Calculated properties

Calculations on ZnGeP2 (Pmn21) with GGA-PBEsol yield a ΔE vs. I-42d order of 60.92 meV atom⁻¹. Calculations on Al2PAs (R3m) with GGA-PBEsol yield a ΔE vs. I-42d order of 5.267 meV atom⁻¹. Calculations on In2SnSe (Pmn21) with r²SCAN yield a ΔE vs. I-42d order of 26.91 meV atom⁻¹. With MACE-MPA-0 (machine-learned potential), we obtain for AgGaSe2 (Aem2) a ΔE vs. I-42d order of 43.45 meV atom⁻¹. Calculations on Al2PSb (Ama2) with WC (remark: doubtful: it includes the strain energy of another functional's geometry) yield a ΔE vs. I-42d order of 26.36 meV atom⁻¹. With CHGNet 0.3.0+D3(BJ) (machine-learned potential), we obtain for CuAlS2 (P1) a ΔE vs. I-42d order of 24.68 meV atom⁻¹. With PBEsol+D3(BJ), we obtain for AgAlS2 (P-4m2) (remark: doubtful: it includes the strain energy of another functional's geometry) a ΔE vs. I-42d order of 33.34 meV atom⁻¹. With MS-PBEl, we obtain for CdSnAs2 (Ama2) (remark: doubtful: it includes the strain energy of another functional's geometry) a ΔE vs. I-42d order of 32.47 meV atom⁻¹.